Simulation summary

Formula & Symmetry & Case & Theory & Remark & Result \\
\hline
orthorhombic VNbTi$_{2}$O$_{8}$ & Immm, no. 71 & -2.4% (010) biaxial strain, out-of-plane dimension fixed & PBEsol & - & mean density of states in a window of roughly ±0.4 eV centred on E$_{F}$ 0.361 states/eV per atom; spin polarisation near the Fermi level 66.17 %; maximum local spin moment 1.105 Bohr magnetons; ΔE vs. the undeformed cell 25.64 meV/atom; average in-plane stress (σ$_{xx}$ + σ$_{yy}$)/2 (tensile > 0) -16.94 GPa \\
cubic PbOSe & P2$_{1}$3, no. 198 & - & PBEsol & doubtful & mean density of states in a window of roughly ±0.4 eV centred on E$_{F}$ 0.277 states/eV per atom \\
rhombohedral CrZr$_{2}$HfF$_{12}$ & R$\bar{3}$m, no. 166 & - & PBE & - & mean density of states in a window of roughly ±0.4 eV centred on E$_{F}$ 0.565 states/eV per atom; spin polarisation near the Fermi level 29.24 %; maximum local spin moment 4.012 Bohr magnetons \\
monoclinic WVNbS$_{8}$ & Cm, no. 8 & - & LDA & - & mean density of states in a window of roughly ±0.4 eV centred on E$_{F}$ 0.330 states/eV per atom \\
FeMo2 & P-3m1 & P-3m1 order with 42% unlike pairs & LDA & - & mean density of states in a window of roughly ±0.4 eV centred on E$_{F}$ 1.002 states/eV per atom; spin polarisation near the Fermi level 2.68 %; maximum local spin moment 1.887 Bohr magnetons \\
tetragonal Ni$_{9}$PtFe$_{2}$ & P4/mmm, no. 123 & (001) in-plane biaxial strain of +2% & PBE & - & mean density of states in a window of roughly ±0.4 eV centred on E$_{F}$ 1.060 states/eV per atom; spin polarisation near the Fermi level -52.59 %; maximum local spin moment 2.837 Bohr magnetons \\
monoclinic TiZrGe$_{2}$Si$_{2}$ & P2, no. 3 & +1% (001) biaxial strain, out-of-plane dimension fixed & LDA & - & mean density of states in a window of roughly ±0.4 eV centred on E$_{F}$ 0.384 states/eV per atom \\
orthorhombic Ti$_{5}$HfSi$_{6}$ & Pmmm, no. 47 & at 20 gigapascals & PBE & - & mean density of states in a window of roughly ±0.4 eV centred on E$_{F}$ 0.507 states/eV per atom \\
trigonal MoWN$_{2}$ & P3m1, no. 156 & P3m1 site ordering, fraction of unlike pairs = 6% & LDA & - & mean density of states in a window of roughly ±0.4 eV centred on E$_{F}$ 0.365 states/eV per atom; total energy minus that of the P3m1 configuration in which 12% of pairs are unlike 3.222 meV/atom \\
hexagonal Mg2Ni & P6222 & -1.2% biaxial strain in the (11-20) plane & LDA & - & mean density of states in a window of roughly ±0.4 eV centred on E$_{F}$ 0.487 states/eV per atom \\
trigonal Mo$_{3}$WHf$_{2}$N$_{6}$ & P3m1, no. 156 & (0001) in-plane biaxial strain of -2.25% & SCAN & - & mean density of states in a window of roughly ±0.4 eV centred on E$_{F}$ 0.319 states/eV per atom \\
orthorhombic TaWHf$_{2}$O$_{8}$ & Cmmm, no. 65 & (001) in-plane biaxial strain of -1% & PBE & - & mean density of states in a window of roughly ±0.4 eV centred on E$_{F}$ 0.510 states/eV per atom \\